When a gain peak (mostly the antisymmetric deformation of CH3 bonded to Al) in the infrared difference spectrum (after less before, reacting groups only, field normal to the surface, 20 cm-1 line width) of the step Si-H* + AlMe3 → Si-AlMe2* + CH4 on H-saturated Si(100)-2×1 (two H per dimer, one on each Si) (1.2 nm² surface cell) is calculated with r2SCAN+rVV10 (remark: not checked against measurements; this method's intensities are noisy on Si and Ge, and weak ones by twofold or more; the product may have lower forms), the infrared intensity gained (per cell, as that of one line of the same height) is 5.7 km/mol.